| crystal | space group | case | theory | remark | result |
|---|---|---|---|---|---|
| gas-phase dissociation Al(CH2SiMe3)Cl2 → Al(CH2SiMe3)Cl + Cl | - | - | B2GP-PLYP-D3(BJ)//ωB97X-D3(BJ) | not checked against measurements | 0 K bond dissociation energy 5.04 eV |
| amorphous SiO2 film surface with an areal OH density of 4.1/nm² | - | bis(ethylbenzene)molybdenum adsorbed, simulation cell cross-section 1.45 nm² | r²SCAN+rVV10 | one patch of a glass that a learned potential made; the slab has a lower form | d(Mo_ads–H_surf), shortest 2.83 Å; Bader net charge of the adsorbate 0.12 e |
| molybdenite (MoS2) | #194 | platinum incorporated on the molybdenum sublattice (Pt_Mo), optimal growth conditions for doping, Pt at -1.33 eV and Mo at -2.97 eV on a chemical-potential scale where the pure elements are 0 | r²SCAN+rVV10 with HSE06 band edges | the defect may not keep this charge in a larger cell; not checked against measurements | energy of formation for net charge +2 with the electron chemical potential at the VBM 3.78 eV |
| Al1 Ni1 | #221 | step edge parallel to [001] between (110) terraces, vicinal (430), terrace width = 14.2 Å, step height = 1 layer, unreconstructed, minimum-energy edge termination (PBEsol, midpoint μ), CN_min = 8 (Al), Al excess vs bulk + terraces = 0.5 atoms/period, avg. over Al sites with CN = 10, r_cut = 2.98 Å | DFT (PBEsol) | - | z − z_bulk (z along the outward normal of the vicinal surface) 0.06 Å; mean bond strain with respect to the bulk crystal 0.7 % |
| bare Mo(110) | - | isopropanol adsorbed, 1.12 nm² cell | rev-vdW-DF2//r²SCAN+rVV10 | this method missed its lab check on desorption | molecular ΔE_ads (negative for binding) -1.03 eV |
| an antiparallel bilayer of CdI2-type PbCl2 on InSe midway between AbbA BaC and AbbA CbA stacking | - | sites lettered from the bottom, anions in capitals, strained to a common lattice | DFT-LDA | not checked against measurements | energy with respect to the AbbA BaC stacking configuration 19.01 meV per unit cell; interlayer gap Δz between the interfacial atomic planes 2.961 Å; change in electrostatic potential from the bottom vacuum to the top vacuum 69.1 mV |
| formation of Co(TMEDA)Cl* and Al(C2H5)2Cl* from Co(TMEDA)Cl2* and Al(C2H5)2* over Al/Co-terminated CoAl(110) | - | tmeda: tetramethylethylenediamine | RPBE//rev-vdW-DF2 | this method puts whole depositions too far uphill; may include the slab's own magnetism | energy of reaction with all species adsorbed separately -0.58 eV |
| amorphous multicomponent oxide with In, Ga and Zn cations in a mole ratio of 5:1:3 | - | O atom (bonded to 1 In, 1 Ga and 2 Zn; 3.30 Å from the defect) at an O vacancy holding one H (charge -1; as H on metal; the missing O was bonded to 2 In, 1 Ga and 1 Zn; nearest metals In at 1.8 Å, In at 1.9 Å, In at 2.7 Å, In at 3.3 Å and Ga at 3.6 Å) | r2SCAN meta-GGA | such values missed their lab check; a learned potential made the glass; it may ionize in a larger cell; metals trap two of the electrons, and in HSE06 such forms are almost never as stable as charge +1 | NQCC C_Q for ¹⁷O 2.36 MHz; quadrupolar asymmetry 0.61 |
| attack of H3PO4(aq) that breaks the Si–N bond of Si(NH2)3-NHSiF3 (a cluster representing silicon nitride) | - | plus 3 explicit H2O, etchant conc. 1 M, proceeding associatively on a path other than the lowest found | LC-ωPBE-D3(BJ)/SMD//B3LYP-D4 | this method missed its lab check; ωB97M-V's Si-N barriers are far below those from measured etch rates | effective activation Gibbs energy at 25 °C (maximum rise above the lowest preceding minimum, reactants included) 130.5 kJ mol⁻¹ |
| diffusion of the Al self-interstitial along the coincidence interface of RhAl(110) with O-terminated α-quartz SiO2(0001) | - | matched at 10:6 surface cells, rotated by 0°, SiO2 strained by 0.9% and -1.1% | DFT (PBEsol) | the same calculation in r2SCAN missed its lab check; an idealized interface | defect formation energy at the boundary minus that of the same defect in bulk RhAl -10.08 eV |
| bare TiN(100) slab | - | MoCl5 adsorbed on a full inhibitor layer of pyrrole (bound by pyrrole → C4H4N* + ½ H2; 3.9 per nm²), simulation cell cross-section 1.78 nm² | transition-state theory on r²SCAN+rVV10 | not checked against measurements; with estimated vibrations | Arrhenius desorption activation energy of the intact molecule at 400 °C 2.18 eV; log10 of the desorption prefactor of the molecularly adsorbed species in s⁻¹ at 400 °C 19.3; log10(k_des/s⁻¹) for molecular desorption at 250 °C -1.8; log10(k_des/s⁻¹) for molecular desorption at 400 °C 2.9; log10(k_des/s⁻¹) for molecular desorption at 550 °C 5.9 |
| solid Nb(C7H7)(C5H4Me) (C7H7 has SMILES C1=CC=C[CH-]C=C1) | - | hypothetical P21/c molecular crystal with 4 formula units in the primitive cell, packing taken from the Ta analog | r²SCAN+rVV10//rev-vdW-DF2 | the same calculation in rev-vdW-DF2 missed its lab check on differences between like compounds | static sublimation energy without vibrational contributions 108.8 kJ mol⁻¹; heat of sublimation at 298 K (approximated as static energy − 2RT) 103.9 kJ mol⁻¹ |
| amorphous In-Ga-Zn oxide (In:Ga:Zn = 2:3:1) | - | O atom (bonded to 2 In, 1 Ga and 1 Zn; 2.82 Å from the defect) at interstitial H (charge +1; as a hydroxyl; nearest metals Ga at 2.4 Å, In at 2.6 Å, In at 2.9 Å, Zn at 3.0 Å and Ga at 3.1 Å) | r2SCAN meta-GGA | such values missed their lab check; a learned potential made the glass; includes a lasting rearrangement of the glass | NQCC C_Q for ¹⁷O 1.89 MHz; quadrupolar asymmetry 0.53 |
| amorphous multicomponent oxide with In, Ga and Zn cations in a mole ratio of 3:1:2 | - | O atom (bonded to 2 In and 1 Zn; to 3 In and 1 Zn without the defect; 2.60 Å from the defect) at an O vacancy holding one H (charge +1; as H on metal; the missing O was bonded to 2 In and 1 Ga; nearest metals Ga at 1.8 Å, In at 2.2 Å, In at 2.4 Å, Ga at 3.4 Å and Zn at 3.5 Å) | LAK on r²SCAN geometries | such values missed their lab check; a learned potential made the glass | NQCC C_Q for ¹⁷O 4.71 MHz |
| Cl-terminated Si(110) | - | neutral Ge atom on Si's site, periodic surface cell, 1.25 nm² | ωB97M-V//r²SCAN+rVV10 | r2SCAN+rVV10 missed its lab check; includes the strain of a crowded layer | E_seg(6→surface), negative = favourable 0.37 eV; 6th-to-2nd-layer segregation energy, negative when segregation is favoured -0.03 eV; E_seg(6→3), negative = favourable 0.00 eV; E(layer 4) − E(layer 6) 0.00 eV |
| Si27C18O45H54 supercell representing low-k OSG (SiCOH) with 2 terminal methyls per 3 Si | - | reaction Si-CH3 + CH3OH → Si-OCH3 + CH4 of one molecule with one Si-CH3 bond, reactant complex at a single typical site: bond length 1.83 Å, Si under attack with 3 O and 1 C neighbors, departing C with 3 H and 1 Si neighbors at 109°, 111° and 112° to the bond | r²SCAN+rVV10 | the glass is a bond-switching model | leaving-group distance d(Si–C_lg) at the attacked Si 1.83 Å; internuclear distance r between the attacked silicon and the oxygen of the attacking molecule 3.76 Å; distance between the attacking molecule's oxygen and the transferring hydrogen 0.97 Å; internuclear distance r from the migrating H to the leaving-group C 2.94 Å |
| non-crystalline In-Si-Zn oxide with In, Si and Zn in a 3:1:2 molar ratio | - | - | r2SCAN meta-GGA | a learned potential made the glass; not checked against measurements | mean Bader charge per In atom 1.95 e; mean Bader charge per Si atom 3.31 e; mean Bader charge per Zn atom 1.32 e; mean Bader charge per O atom -1.39 e |
| oxygen atom at a regular site near the amorphous Al2O3/amorphous InGaZn4O7 interface | - | 2.2 Å into the amorphous InGaZn4O7 from interface 1, total charge +1, reaction: O-H → H on another O, sought towards the channel's middle | HISS + transition-state theory with a kT/h prefactor | one path at one site in one model; not checked against measurements | log10(k_reverse [s⁻¹]) at 125 °C, incl. ZPE 0.6; log10(k_reverse [s⁻¹]) at 400 °C, incl. ZPE 5.8 |
| perovskite SrTiO3 with 1 Sr replaced by La and 1 Ti by Al in a supercell of 4 formula units | - | (001) film, biaxial strain ε = -1%, minimum-energy configuration among those sampled, P2 | DFT-LDA | not checked against measurements; for one orientation of the dopants | strain-induced energy change ΔE from the zero-stress state 4.2 meV per formula unit; mean in-plane stress (positive for tension) -2.1 GPa |
| amorphous multicomponent oxide with In, Ga and Zn cations in a mole ratio of 1:1:4 | - | O atom (bonded to 2 In and 1 Ga; to 3 In and 1 Ga without the defect; 2.18 Å from the defect) at an O vacancy (charge +2; the missing O was bonded to 1 In, 1 Ga and 1 Zn; nearest metals Ga at 1.9 Å, In at 2.1 Å, Zn at 2.3 Å, Zn at 3.2 Å and Zn at 3.3 Å) | r2SCAN meta-GGA | not checked against measurements; a learned potential made the glass; includes a lasting rearrangement of the glass; without the cell's charged background, about 0.2 eV higher per unit of positive charge; with the core hole its sign may differ | initial-state ΔBE(O 1s) vs. the O mean in the defect-free film 0.66 eV; initial-state ΔBE(O 1s) vs. the same atom without the defect 0.55 eV |
| Co(0001) with 4.8 Br/nm² on the terrace | - | etch step *CoBr + *Br → CoBr2(g) (the Co is an adatom, and takes Br from the terrace), 0.84 nm^2 surface supercell | RPBE//r²SCAN+rVV10 | not checked against measurements; the product is barely a minimum | activation energy of the reverse reaction, measured from the adsorbed products -0.01 eV |
| the product complex of the gas-phase ligand exchange TiCl4 + AlI3 → TiCl3I + AlClI2 | - | singlet | ωB97X-D3(BJ) | - | distance between the Al and Cl atoms that become bonded in the reaction 2.22 Å; Mayer bond order for the aluminum–chlorine bond established in the course of the reaction 0.74 |
| Br atom transfer from adsorbed SiBr2Cl to the Si-terminated NbSi2(10-12) surface, leaving SiBrCl* | - | - | rev-vdW-DF2 | - | length of the breaking Si-Br bond in the transition state 3.13 Å; imaginary frequency of the transition state (magnitude, rigid slab) 47 1/cm; net QTAIM charge on the adsorbate in the transition state -0.65 e; zero-point energy correction to the forward activation energy -0.01 eV |
| bare Ru(0001) slab | - | surface Ru atom (bonded to 9 Ru, and to Hf and Br of the adsorbate; level with the adsorbate-free surface's top heavy atom; one of 4 alike) beside intact adsorbed HfBr4, at a coverage of 0.99/nm² | r²SCAN ΔSCF on r²SCAN+rVV10 geometries | its lab check passed, but had no case like this | BE(Ru 3d5/2) relative to the Fermi edge with single-line experimental calibration 279.67 eV; XPS chemical shift of Ru 3d5/2 from the substrate component -0.32 eV; Ru 3d5/2 BE shift from the substrate line (initial-state part only) -0.36 eV; final-state term of ΔE_B(Ru 3d5/2) relative to the substrate peak 0.04 eV |